Y3Ir2PtIn3 (space group P-62m) by r²SCAN => plasma frequency ωp 3.73 eV, root-mean-square Fermi velocity 4.47 ×10⁵ m/s, ρ0λ product 17.1 ×10⁻¹⁶ Ω m², smallest principal plasma frequency 2.91 eV, max. plasma freq. 4.97 eV, product of resistivity and electron mean free path along the most favourable axis 10.3 ×10⁻¹⁶ Ω m²
Hf4Ti2Ga3C3 (space group C2/c) by r²SCAN => plasma frequency ωp 3.75 eV, root-mean-square Fermi velocity 5.19 ×10⁵ m/s, ρ0λ product 19.2 ×10⁻¹⁶ Ω m², smallest principal plasma frequency 1.76 eV, max. plasma freq. 4.43 eV, product of resistivity and electron mean free path along the most favourable axis 14.1 ×10⁻¹⁶ Ω m²
YNi9Si3 (space group C2/m) by r²SCAN => plasma frequency ωp 3.07 eV, root-mean-square Fermi velocity 2.60 ×10⁵ m/s, ρ0λ product 15.2 ×10⁻¹⁶ Ω m², smallest principal plasma frequency 2.75 eV, max. plasma freq. 3.27 eV, product of resistivity and electron mean free path along the most favourable axis 13.2 ×10⁻¹⁶ Ω m²
Ba2CuZn3Ge4 (space group P-4m2) by r²SCAN => plasma frequency ωp 3.78 eV, root-mean-square Fermi velocity 6.45 ×10⁵ m/s, ρ0λ product 23.9 ×10⁻¹⁶ Ω m², smallest principal plasma frequency 3.00 eV, max. plasma freq. 4.12 eV, product of resistivity and electron mean free path along the most favourable axis 19.9 ×10⁻¹⁶ Ω m²
TaMnB2 (space group Pnma) by r²SCAN => plasma frequency ωp 2.30 eV, root-mean-square Fermi velocity 2.38 ×10⁵ m/s, ρ0λ product 23.9 ×10⁻¹⁶ Ω m², smallest principal plasma frequency 1.89 eV, max. plasma freq. 2.51 eV, product of resistivity and electron mean free path along the most favourable axis 20.2 ×10⁻¹⁶ Ω m²
WCoB (space group P2_1/m) by r²SCAN => plasma frequency ωp 2.29 eV, root-mean-square Fermi velocity 2.11 ×10⁵ m/s, ρ0λ product 21.7 ×10⁻¹⁶ Ω m², smallest principal plasma frequency 1.59 eV, max. plasma freq. 3.16 eV, product of resistivity and electron mean free path along the most favourable axis 12.1 ×10⁻¹⁶ Ω m²
ErNiGa4 (space group Cmcm) by r²SCAN => plasma frequency ωp 4.85 eV, root-mean-square Fermi velocity 7.12 ×10⁵ m/s, ρ0λ product 16.1 ×10⁻¹⁶ Ω m², smallest principal plasma frequency 3.63 eV, max. plasma freq. 5.64 eV, product of resistivity and electron mean free path along the most favourable axis 12.6 ×10⁻¹⁶ Ω m²
MoCo3Al2 (space group P4/mmm) by r²SCAN => plasma frequency ωp 4.04 eV, root-mean-square Fermi velocity 4.71 ×10⁵ m/s, ρ0λ product 15.3 ×10⁻¹⁶ Ω m², smallest principal plasma frequency 3.12 eV, max. plasma freq. 4.43 eV, product of resistivity and electron mean free path along the most favourable axis 13.1 ×10⁻¹⁶ Ω m²
YNi2Zn9 (space group I41/amd) by r²SCAN => plasma frequency ωp 3.12 eV, root-mean-square Fermi velocity 3.05 ×10⁵ m/s, ρ0λ product 17.5 ×10⁻¹⁶ Ω m², smallest principal plasma frequency 2.92 eV, max. plasma freq. 3.22 eV, product of resistivity and electron mean free path along the most favourable axis 16.7 ×10⁻¹⁶ Ω m²
AgGaSn2 (space group P4/mmm) by r²SCAN => plasma frequency ωp 8.44 eV, root-mean-square Fermi velocity 12.6 ×10⁵ m/s, ρ0λ product 9.19 ×10⁻¹⁶ Ω m², smallest principal plasma frequency 6.62 eV, max. plasma freq. 9.21 eV, product of resistivity and electron mean free path along the most favourable axis 7.89 ×10⁻¹⁶ Ω m²
Cu3Co4ZrO12 (space group Immm) by r2SCAN+U => plasma frequency ωp 0.26 eV, root-mean-square Fermi velocity 0.75 ×10⁵ m/s, ρ0λ product 576 ×10⁻¹⁶ Ω m², smallest principal plasma frequency 0.24 eV, max. plasma freq. 0.30 eV, product of resistivity and electron mean free path along the most favourable axis 443 ×10⁻¹⁶ Ω m²
ScRhIrZn (space group Pmmm) by r²SCAN => plasma frequency ωp 5.45 eV, root-mean-square Fermi velocity 6.79 ×10⁵ m/s, ρ0λ product 11.6 ×10⁻¹⁶ Ω m², smallest principal plasma frequency 5.01 eV, max. plasma freq. 5.90 eV, product of resistivity and electron mean free path along the most favourable axis 10.6 ×10⁻¹⁶ Ω m²
TaTe3 (space group P2_1/m) by r2SCAN+rVV10 => plasma frequency ωp 1.50 eV, root-mean-square Fermi velocity 3.36 ×10⁵ m/s, ρ0λ product 79.4 ×10⁻¹⁶ Ω m², smallest principal plasma frequency 0.95 eV, max. plasma freq. 2.14 eV, product of resistivity and electron mean free path along the most favourable axis 45.0 ×10⁻¹⁶ Ω m²
TaCr2Si6 (space group C222) by r²SCAN => plasma frequency ωp 1.14 eV, root-mean-square Fermi velocity 2.33 ×10⁵ m/s, ρ0λ product 98.8 ×10⁻¹⁶ Ω m², smallest principal plasma frequency 0.57 eV, max. plasma freq. 1.66 eV, product of resistivity and electron mean free path along the most favourable axis 52.8 ×10⁻¹⁶ Ω m²
Cr5MnRh6 (space group Cmmm) by r²SCAN => plasma frequency ωp 4.33 eV, root-mean-square Fermi velocity 3.11 ×10⁵ m/s, ρ0λ product 9.07 ×10⁻¹⁶ Ω m², smallest principal plasma frequency 4.11 eV, max. plasma freq. 4.46 eV, product of resistivity and electron mean free path along the most favourable axis 8.47 ×10⁻¹⁶ Ω m²
Au2SnTe3 (space group Imm2) by r2SCAN+rVV10 => plasma frequency ωp 1.50 eV, root-mean-square Fermi velocity 3.85 ×10⁵ m/s, ρ0λ product 91.5 ×10⁻¹⁶ Ω m², smallest principal plasma frequency 1.18 eV, max. plasma freq. 1.79 eV, product of resistivity and electron mean free path along the most favourable axis 71.0 ×10⁻¹⁶ Ω m²